Calculated properties

With Stillinger-Weber (force field), we obtain for Zn₅Se₂Te₃ [No. 160] a modulus of rigidity (Hill average) of 30.18 GPa, a polycrystalline Young's modulus (Hill) of 79.61 GPa, a second-order elastic constant C11 of 123.2 GPa, a second-order elastic constant C12 of 57.74 GPa, a second-order elastic constant C13 of 47.02 GPa and a second-order elastic constant C33 of 112.1 GPa.
With GFN1-xTB (tight binding), we obtain for Cu (copper) [No. 225] a modulus of rigidity (Hill average) of 18.56 GPa, a polycrystalline Young's modulus (Hill) of 51.28 GPa, a second-order elastic constant C11 of 87.62 GPa, a second-order elastic constant C12 of 64.34 GPa, a second-order elastic constant C44 of 25.39 GPa and a VRH Poisson's ratio of 0.382. In experiments on it, the shear modulus is 45.5 GPa (polycrystal, 291 K, worked, oscillation method), the Young's modulus is 117 GPa (bulk material), the C11 is 169 GPa (cubic, 298 K), the C12 is 121.4 GPa (cubic, single crystal, 298 K), the C44 is 75.7 GPa (single crystal, 298 K) and the Poisson's ratio is 0.343 (annealed).